Simulation summary

## ordered Cd0.5Mg0.5Se0.25Te0.75 (R3m, #160)
PBEsol results
elastic Debye temperature θ_D: 173.4 K

## W4TaTi (Cmmm, #65)
PBEsol results
elastic Debye temperature θ_D: 331.4 K

## HgCu2GeSe3Te (Cm, #8)
PET-OMAD-S (machine-learned potential) results
elastic Debye temperature θ_D: 202.2 K

## FeMn (P4/mmm, #123)
LDA results
elastic Debye temperature θ_D: 663.2 K

## orthorhombic lead chloride, at 4 GPa
r2SCAN results
elastic Debye temperature θ_D: 187.8 K
measured: PbCl2 (orthorhombic, Pnma) at ambient pressure: Debye temperature = 148.7 K (single crystal, 298 K, from elastic constants, isotropic Hill average from single-crystal elastic constants, Brillouin scattering)

## IrPtW2 (Amm2, #38)
PBEsol results
elastic Debye temperature θ_D: 369.6 K

## SnCoGe (F-43m)
PBEsol results
elastic Debye temperature θ_D: 269.9 K

## BSiPN4 (R3, #146)
PBEsol results
elastic Debye temperature θ_D: 858.9 K

## SrBaSbI (R3m, #160)
optB88-vdW results
elastic Debye temperature θ_D: 166.6 K

## MoNbGe2Si2 (Amm2, #38)
PBEsol results
elastic Debye temperature θ_D: 596.3 K

## CuRhIr2 (P4mm, #99)
PBEsol results
elastic Debye temperature θ_D: 424.2 K

## ZnAuPd (I4mm, #107)
HSE12s results
remark: doubtful: it relaxed to a cell whose proportions differ from the given one's by over 8%
elastic Debye temperature θ_D: 207.2 K

## Ga4NP2Sb (P3m1, #156)
HISS results
elastic Debye temperature θ_D: 360.0 K

## MgTi2Sn (P4/mmm)
PBEsol results
elastic Debye temperature θ_D: 410.5 K

## BaNaP (P-62m, #189)
PBEsol results
elastic Debye temperature θ_D: 272.8 K

## Sc4As3S (Cmmm, #65)
PBEsol results
elastic Debye temperature θ_D: 451.7 K

## ordered K0.5Na0.5ZnSb (P-3m1, #164)
PBEsol results
elastic Debye temperature θ_D: 236.7 K

## LuY3O6 (P3m1, #156)
PBEsol results
elastic Debye temperature θ_D: 383.7 K

## ordered Cs3TeSe0.5S0.5 (P3, #143)
PBEsol results
elastic Debye temperature θ_D: 114.0 K

## Zn2SeTe (Pmmn)
PBEsol results
elastic Debye temperature θ_D: 269.1 K

## AlGeSb (P-3m1, #164)
PBEsol results
elastic Debye temperature θ_D: 277.1 K

## Ru3CoMo4W2 (Amm2, #38)
SevenNet-l3i5 (machine-learned potential) results
elastic Debye temperature θ_D: 336.4 K

## SrAs2Se4 (P1)
PET-OMAD-S (machine-learned potential) results
elastic Debye temperature θ_D: 144.5 K

## AlGaInN3 (P3m1, #156)
PBEsol results
elastic Debye temperature θ_D: 545.8 K